Within DFT (PBEsol), an α-molybdenum digermanide(100) slab (12.6 Å film) is found to have a surface formation energy of 2.05 J/m^2. Zr2O2STe (P21) was studied in DFT (PBEsol), where its computed band gap equals 1.45 eV. Within r²SCAN+D3(BJ), neutral W_Ta in Ta3W4 (R3) (35-atom cell) is found to have a mean density of states in a window of roughly ±0.4 eV centred on E_F of 0.531 states/eV per atom. Within DFT-LDA, a KHg2(110) slab (Imma) (8.6 Å film) is found to have a mean density of states in a window of roughly ±0.2 eV centred on E_F of 0.391 states/eV per atom. Within DFT (PBE), a PtPdSi2(010) slab (Pmc21) (18.2 Å film) is found to have a mean density of states in a window of roughly ±0.2 eV centred on E_F of 0.426 states/eV per atom. The (0001) surface of MoSnSi (P3212) (4.7 Å film) was studied in HSE03, where its workfunction equals 4.31 eV. Si_Al (site 1 of 3) in HAl5O8 (P63mc) (1 in 10) was studied in r2SCAN meta-GGA, where its computed largest eigenvalue gap in the neighborhood of the Fermi level equals 3.442 eV and its computed highest occupied to lowest unoccupied eigenvalue gap equals 0.644 eV. A nanosheet of SnZrTeSSe2 was studied in optB88-vdW (remark: doubtful), where its workfunction equals 5.61 eV. Within PBE+D3(BJ), In3GaTe4 (P3m1) is found to have a unit cell dimension a of 4.248 Å and a c lattice constant of 17.52 Å. Within DFT-LDA, a TiNbN2(001) slab (I41/amd) (8.6 Å film) is found to have a workfunction of 3.32 eV. Within MACE-MPA-0 (machine-learned potential), Sn_Al in RuCuAl (F-43m) (1 in 8) is found to have a substitution energy E_sub of 0.57 eV. Within DFT (PBE), the (010) surface of FeB4 (Pnnm) (10.5 Å film) (remark: doubtful) is found to have a workfunction of 5.78 eV.